Computed values

yttrium hafnium boride YHfB$_{4}$ [Immm, orthorhombic]; mBEEF; heat of formation -0.75 eV per atom
Ta-Ti-Mo compound TaTiMo$_{2}$ [Cmmm, orthorhombic], using the TaWMo$_{2}$ cell parameters; HSE06; calculated band gap 0.00 eV